Calculated properties

lead selenide [Cmcm]
functional: rev-vdW-DF2
crystal density: 8.280 g/cm^3
average nearest-neighbor distance: 2.846 Å
length of lattice vector a: 4.282 Å
cell length b: 11.99 Å
cell parameter along the c axis: 4.472 Å
shortest interatomic distance involving Pb: 2.846 Å
experiment: PbSe (Fm-3m): density 8.15 g/cm³ (300 K)

TiSiC2 [Pmm2]
functional: rev-vdW-DF2
crystal density: 3.685 g/cm^3
average nearest-neighbor distance: 1.788 Å
length of lattice vector a: 2.572 Å
cell length b: 2.962 Å
cell parameter along the c axis: 5.913 Å
mean bond length between the Ti site and its 4 nearest neighbours: 2.362 Å

Co2ZnSn [P4/mmm], spins alternating (100) planes
functional: DFT-PBEsol
crystal density: 9.658 g/cm^3
average nearest-neighbor distance: 2.550 Å

ordered KI₀.₅Br₀.₅ [P4/mmm]
functional: DFT-r2SCAN
crystal density: 2.936 g/cm^3
average nearest-neighbor distance: 3.428 Å
length of lattice vector a: 4.849 Å
cell parameter along the c axis: 6.855 Å
mean bond length between the K site and its 6 nearest neighbours: 3.428 Å